First-principles data

[GLLB-SC] γ-TeO₂ (#19), +6.75% shear strain between [010] and [100]: computed energy gap = 4.82 eV; vs measured: unstrained TeO2 (amorphous): optical gap 3.37 eV
[SCAN+rVV10] La₂BiAs (#123), at 1 GPa: computed energy gap = 0.00 eV
[MVS] Hg₂PbSiAs₄ (#121): computed energy gap = 0.00 eV
[vdW-DF-cx] MnBr3 (R-3), spins ferromagnetic: computed energy gap = 0.00 eV
[DFT-LDA] Ca₂RhO₄ (#139): computed energy gap = 0.00 eV
[r2SCAN+SOC] BaIrRh₂In₄ (#166), +4.5% biaxial strain in the (11-20) plane: computed energy gap = 0.00 eV
[r2SCAN+rVV10] Mn4FeRu3Ni4Ga4 (P-43m), +1.5% uniaxial strain along [111], other dimensions held: computed energy gap = 0.00 eV
[rVV10] WHf₂Se₃Te₃ (#8), at 4 GPa: computed energy gap = 0.00 eV
[DD-PBE0] CTl₄Cl₆O (#160): computed energy gap = 2.07 eV
[DD-r2SCANH] K₂Ag₃Br₅ (#12): computed energy gap = 4.22 eV
[HSE] SnSe (#194): computed energy gap = 0.00 eV; vs measured: SnSe (B29, Pnma): band gap 0.88 eV
[HSE] TiOF (P41212) (remark: doubtful): computed energy gap = 1.83 eV